Computed values

| Formula | Symmetry | Case | Functional | Remark | Result |
|---|---|---|---|---|---|
| Nb:Hf0.5Zr0.5O2, tetragonal P42/nmc, 12.5% cation-site substitution with 3.12% cation-site vacancies as charge compensation | - | cell and ions relaxed to zero stress, single Zr14Hf13Nb4O64 SQS cell | r2SCAN | not checked against measurements; the tetragonal cell is distorted, and is tetragonal only on average | shortest edge of the pseudocubic cell 5.064 Å; middle edge of the pseudocubic cell 5.080 Å; longest edge of the pseudocubic cell 5.228 Å |
| rupture of the Si–N linkage of Si(NH2)2(OH)–N(SiH3)2 (a molecular model of silicon nitride) on reaction with the F⁻ ion in water | - | 3 additional explicit water molecules, 1 M etchant, associative mechanism | r²SCAN-D4/SMD//B3LYP-D4 | this method missed its lab check; ωB97M-V's Si-N barriers are far below those from measured etch rates | Gibbs energy barrier at 25 °C (largest rise from the reactants or any minimum reached first) 74.4 kJ/mol; log10 of the Eyring rate per bond in s⁻¹ (25 °C, 1 mol/L of etchant) -0.2 |
| gaseous Si(iBu)F3 | - | name: trifluoro(isobutyl)silane | r²SCAN-D4//ωB97X-D3(BJ) | not checked against measurements | vertical ionization energy 10.92 eV; adiabatic ionization energy 9.97 eV |
| the gas-phase ion-pair formation e⁻ + ZnMe(iBu) → ZnMe⁻ + iBu⁺ (rearranged) + e⁻ | - | - | ωB97M-V//ωB97X-D3(BJ) | not checked against measurements | thermochemical threshold energy at 0 K 8.54 eV |
| SrAg5 | P6/mmm | - | PBEsol + Boltzmann transport | the same calculation in r2SCAN missed its lab check | phonon-limited resistivity at 295 K (along a) 8.80 μΩ cm; phonon-limited resistivity at 295 K (along c) 4.45 μΩ cm; phonon-limited resistivity at 295 K (averaged over directions) 6.64 μΩ cm |
| a-InGaZnO (In:Ga:Zn = 1:1:4) with one O atom replaced by N | - | relative to half a molecule each of N2 and O2, electron chemical potential at the CBM, O site with original nearest neighbours Ga at 1.85, 1.85 Å and Zn at 1.92 Å | HSE06 | a learned potential made the glass; not checked against measurements, and a related check on crystals missed; one site in one model | formation energy (charge +1) 5.51 eV; formation energy (charge -1) 3.66 eV |
| Al+V co-substituted ZrO2 with the tetragonal P42/nmc structure (cation-site fractions: 6.25% Al, 6.25% V) | - | cell and ions relaxed to zero stress, single Zr28Al2V2O64 SQS cell | LDA | not checked against measurements; the tetragonal cell is distorted, and is tetragonal only on average | mean optical permittivity 5.51 |
| the reaction Al(CH3CH(CH2)CH3)3* + Ta(CH3)3Cl2* → Al(CH3CH(CH2)CH3)3Cl* + Ta(CH3)3Cl* on Al-terminated Al3Ta(110) | - | - | harmonic transition-state theory on optB88-vdW//rev-vdW-DF2 | the same calculation in rev-vdW-DF2 missed its lab check on barriers; an adsorbed state has a lower form, perhaps behind a barrier; a lower minimum lies just before the saddle | log10 of the forward rate constant in s⁻¹ (200 °C, per site at unit coverages) 13.0; log10 of the forward rate constant in s⁻¹ (300 °C, per site at unit coverages) 13.1; log10 of the forward rate constant in s⁻¹ (400 °C, per site at unit coverages) 13.1 |